Computed values

According to r2SCAN, Mo3Si4 [I4/mmm] has a cell volume per atom of 14 Å3/atom.

At the r2SCAN level, NaCuH<sub>3</sub> [P-1, no. 2] shows a cell volume per atom of 13 Å3/atom.

At the r2SCAN level, V<sub>2</sub>MnNi<sub>9</sub> [P4/mmm, no. 123] shows a cell volume per atom of 11 Å3/atom.

According to r2SCAN+rVV10, CsKHgBr4 [P21/m] has a cell volume per atom of 37 Å3/atom.

According to r2SCAN, LaPt3Si2 [C2/m] has a cell volume per atom of 18 Å3/atom.

According to r2SCAN, Sr<sub>2</sub>Ag<sub>4</sub>Sn<sub>3</sub>Bi [P-4m2, no. 115] has a cell volume per atom of 26 Å3/atom.

According to r2SCAN+rVV10, C<sub>13</sub>H<sub>9</sub>NO<sub>3</sub> [P-1, no. 2] has a cell volume per atom of 10 Å3/atom.

At the r2SCAN level, V<sub>3</sub>W [P4/mmm, no. 123] shows a cell volume per atom of 14 Å3/atom.

At the r2SCAN level, Sc<sub>3</sub>Rh<sub>3</sub>Ge<sub>2</sub>Si [P-62m, no. 189] shows a cell volume per atom of 16 Å3/atom.

At the r2SCAN+rVV10 level, ScAgCaTe₃ [Cmcm] shows a cell volume per atom of 28 Å3/atom.

At the r2SCAN+rVV10 level, C<sub>14</sub>H<sub>17</sub>BrCl<sub>2</sub>N<sub>2</sub>S [P-1, no. 2] shows a cell volume per atom of 11 Å3/atom.

At the r2SCAN level, Ca3Au4Bi [R-3m] shows a cell volume per atom of 24 Å3/atom.